Computed values

[RPBE//rev-vdW-DF2] CHCCHCO on the (10-11) surface of ruthenium (remark: the same calculation in rev-vdW-DF2 missed its lab check on binding energies): harmonic free energy of adsorption at 10 Pa (200 °C) = -2.02 eV, harmonic free energy of adsorption at 10 Pa (300 °C) = -1.69 eV, harmonic free energy of adsorption at 10 Pa (400 °C) = -1.37 eV
[r2SCAN+rVV10//rev-vdW-DF2] C2H6 on the (110) surface of molybdenum (remark: the same calculation in rev-vdW-DF2 missed its lab check on binding energies): harmonic free energy of adsorption at 10 Pa (200 °C) = 0.63 eV, harmonic free energy of adsorption at 10 Pa (300 °C) = 0.83 eV, harmonic free energy of adsorption at 10 Pa (400 °C) = 1.01 eV
[rev-vdW-DF2] CO on the (211) surface of iridium (remark: this method missed its lab check on binding energies): harmonic free energy of adsorption at 10 Pa (200 °C) = -1.31 eV, harmonic free energy of adsorption at 10 Pa (300 °C) = -1.08 eV, harmonic free energy of adsorption at 10 Pa (400 °C) = -0.85 eV
[optB88-vdW//rev-vdW-DF2] SiI3N(CH3)2 adsorbed on Si-terminated tetragonal MoSi2(112) (remark: the same calculation in rev-vdW-DF2 missed its lab check on binding energies): harmonic free energy of adsorption at 10 Pa (200 °C) = 0.27 eV, harmonic free energy of adsorption at 10 Pa (300 °C) = 0.58 eV, harmonic free energy of adsorption at 10 Pa (400 °C) = 0.88 eV